formula	space group	theory	energy of formation [eV/atom]
InAlAsSb	#6	WC	-0.2